Computed values

Compound, Symmetry, expt., Theory, Remark, Energy of formation [eV per atom]
C42 F28, "P1̄, triclinic", -, PBEsol+D3(BJ), doubtful: it includes the strain energy of another functional's geometry, -0.62
Co5 Cr6 Fe1, "Immm, orthorhombic", -, PET-OMat-S (machine-learned potential), -, 0.16
S1 Se3 Sn1 W1, "Pm, monoclinic", -, rVV10, -, -0.32
WCo2Al3, P4/mmm, -, DFT (PBEsol), -, -0.37
Ag1 Au1 Ni8, "P2/m, monoclinic", -, DFT (PBEsol), -, 0.17
As4 Ba1 Ca1 Mn8, "P2/m, monoclinic", -, DFT (PBEsol), doubtful, -0.38
Pb2FeBiO6, Fm-3m, -, LAK, doubtful: it includes the strain energy of another functional's geometry, -1.31
Ir1 Ti7, "Fm3̄m, cubic", -, DFT (PBEsol), -, -0.12
Ag1 O4 V1 Zn1, "I4̄, tetragonal", -, LAK, doubtful: it includes the strain energy of another functional's geometry, -1.96
Cr1 Ni2 Se4, "P4̄2m, tetragonal", -, rev-vdW-DF2, -, -0.31
niobium dioxide, "Pbca, orthorhombic", NbO2 (I41/a): formation enthalpy = -799 kJ/mol (298 K), DFT (PBEsol), -, -2.58
Au2 Mo1 Nb2, "I4/mmm, tetragonal", -, DFT-LDA, doubtful: it includes the strain energy of another functional's geometry, -0.17